First-principles data

Calculations on RuPt3Ni2 (P3m1) (at the lattice parameters of RuCo3Ni2) with GGA-PBEsol yield a computed bandgap energy of 0.00 eV.
Calculations on Ti3W5 (Im-3m) with GGA-PBEsol (remark: without LO-TO splitting) yield a highest Γ-point phonon frequency of 288 cm^-1.
Calculations on ordered LiBa0.5Ca0.5P (P-3m1) with MACE-MPA-0 (machine-learned potential) yield an atomic volume of 22.1 Å3/atom.
Calculations on Rb2YScSe4 (P2/m) with GGA-PBEsol yield a harmonic mean of the directional hole effective masses of 0.389 mₑ, a G_Hill of 25.21 GPa, a Young's modulus (Voigt–Reuss–Hill average) of 62.79 GPa, a νH of 0.245 and an isotropic aggregate VP of 4.038 km/s.